DFT results

r2SCAN run on zinc blende boron nitride in No. 216, Ca diffusing interstitially, 2+ charge state (remark: In r2SCAN a form with the displaced host atom further from the guest, or the host further rearranged, lies up to 0.3 eV below the lowest compact form) finished: migration barrier (in all three dimensions) = 2.24 eV
RPA+ on r2SCAN's orbitals run on polar orthorhombic hafnium(IV) oxide, C diffusing interstitially, 2- charge state (remark: this method missed its lab check) finished: migration barrier (along [0 0 1]) = 1.20 eV
HSE06 run on corundum aluminum(III) oxide, Hf diffusing interstitially, 4+ charge state (remark: 1 of the search's elastic bands or relaxations gave no result, which could hide a lower path; r2SCAN's value in the smaller cell, where this and the later corrections are taken, differs from the larger cell's by 0.27 eV; this method missed its lab check) finished: migration barrier (in all three dimensions) = 4.24 eV
RPA+ on HSE06's orbitals run on HfSiO4, Al migration by the interstitial mechanism, zircon-type, charge +1 (remark: this method missed its lab check) finished: migration barrier (in all three dimensions) = 1.94 eV
HSE06 run on bixbyite yttrium sesquioxide in No. 206, Y-vacancy-assisted migration of Y-site Zr, 2- charge state finished: migration barrier (in all three dimensions) = 3.32 eV, top of the highest hop in which the guest moves = 3.32 eV
r2SCAN run on diamond-cubic elemental silicon in No. 227, Ti diffusing interstitially, 1+ charge state, unpaired electrons: 3 finished: migration barrier (in all three dimensions) = 1.96 eV
RPA+ on r2SCAN's orbitals run on wurtzite zinc monoxide, F diffusing interstitially, 1- charge state (remark: this method missed its lab check) finished: migration barrier (within the (0 0 1) plane) = 0.86 eV
r2SCAN run on SiGe, Fe migration by the interstitial mechanism, ordered zinc-blende, charge +1, unpaired electrons: 3 (remark: The search reached its limit of time before it had tried every likely hop, so a lower path is likelier than usual) finished: migration barrier (in all three dimensions) = 0.61 eV
CCSD(T) embedded in RPA+ run on rutile germanium(IV) oxide, O vacancy (V_O) diffusion, 2+ charge state (remark: not checked against measurements) finished: migration barrier (one hop, over the third shortest distance, 2.87 Å) = 2.90 eV
r2SCAN run on GaAs in F-43m, H migration by the interstitial mechanism, zinc-blende, charge -1 finished: migration barrier (in all three dimensions) = 0.97 eV
RPA+ on r2SCAN's orbitals run on 3C-carborundum, Ni diffusing interstitially, neutral charge state (remark: this method missed its lab check) finished: migration barrier (in all three dimensions) = 2.46 eV
HSE06 run on monoclinic zirconium(IV) oxide in No. 14, Zr-vacancy-assisted migration of Zr-site Mg, 6- charge state (remark: The guest and the vacancy have formal charges of one sign, so they may repel, and be kept together only by the definition) finished: migration barrier (along [0 0 1]) = 2.00 eV, top of the highest hop in which the guest moves = 1.52 eV
HSE06 run on ZnSe in F-43m, Br migration by the interstitial mechanism, zinc-blende, charge -1 finished: migration barrier (in all three dimensions) = 0.30 eV
RPA+ on HSE06's orbitals run on rhombohedral lithium metatantalate, F diffusing interstitially, 1- charge state (remark: this method missed its lab check) finished: migration barrier (in all three dimensions) = 0.59 eV
r2SCAN run on β-gallium sesquioxide in No. 12, Sb diffusing interstitially, 3+ charge state finished: migration barrier (along [0 1 0]) = 0.97 eV, upper bound on the migration barrier (within the (1 0 0) plane) = 1.78 eV, upper bound on the migration barrier (in all three dimensions) = 1.98 eV
r2SCAN run on garnet Y₃Al₅O₁₂ in No. 230, Ga diffusing interstitially, 3+ charge state finished: migration barrier (in all three dimensions) = 0.98 eV
RPA+ on HSE06's orbitals run on zinc blende cadmium(II) telluride, Cl diffusing interstitially, 1+ charge state (remark: this method missed its lab check) finished: migration barrier (in all three dimensions) = 0.65 eV
RPA+ on HSE06's orbitals run on BAs, Fe migration by the interstitial mechanism, zinc-blende, charge 0, unpaired electrons: 2 (remark: this method missed its lab check) finished: migration barrier (in all three dimensions) = 2.10 eV
HSE06 run on YOF in R-3m, Be migration by the vacancy mechanism, rhombohedral, on Y's site, paired with a vacancy of Y, charge -4 (remark: The guest and the vacancy have formal charges of one sign, so they may repel, and be kept together only by the definition; The lowest form's or the saddle's largest moves, in the smaller cell and then in HSE06, add up to over 0.8 Å, so HSE06's value is less sure) finished: migration barrier (within the (0 0 1) plane) = 2.29 eV
RPA+ on HSE06's orbitals run on β-trisilicon tetranitride, N-vacancy-assisted migration of N-site P, 1+ charge state (remark: At the highest saddle the closed shell isn't the lowest electronic state; this method missed its lab check) finished: migration barrier (along [0 0 1]) = 4.93 eV
HSE06 run on zinc blende indium monophosphide in No. 216, In-vacancy-assisted migration of In-site Be, 4- charge state (remark: The guest and the vacancy have formal charges of one sign, so they may repel, and be kept together only by the definition) finished: migration barrier (in all three dimensions) = 2.15 eV, top of the highest hop in which the guest moves = 2.15 eV
r2SCAN run on rutile titanium(IV) oxide in No. 136, K diffusing interstitially, 1+ charge state finished: migration barrier (along [0 0 1]) = 1.56 eV, upper bound on the migration barrier (in all three dimensions) = 1.67 eV
HSE06 run on ZnS in F-43m, K migration by the interstitial mechanism, zinc-blende, charge +1 (remark: The lowest form's or the saddle's largest moves, in the smaller cell and then in HSE06, add up to over 0.8 Å, so HSE06's value is less sure) finished: migration barrier (in all three dimensions) = 0.29 eV
r2SCAN+rVV10 on a learned potential's paths run on orthorhombic InSbS₃ in No. 62, S vacancy (V_S) diffusion, ion charge: -2, path: the easiest finished: migration barrier = 0.88 eV
HSE06 run on bixbyite diindium trioxide, O vacancy (V_O) diffusion, 2+ charge state (remark: not checked against measurements) finished: migration barrier (one hop, over the shortest distance, 2.81 Å) = 0.85 eV
r2SCAN run on bulk 2H-moly disulfide in No. 194, Al diffusing interstitially, 1+ charge state finished: migration barrier (within the (0 0 1) plane) = 1.39 eV